Calculated properties

* KInCl3 (R3): DFT (LDA) bulk modulus B 22 GPa
* Ca3Y3P3Te2S (Cm): MACE-MPA-0 (machine-learned potential) bulk modulus B 54 GPa
* Zr2Ir2SiGe (Pmn21): DFT (r2SCAN) bulk modulus B 207 GPa
* BaPdGa (P213): SevenNet-0 (machine-learned potential) bulk modulus B 45 GPa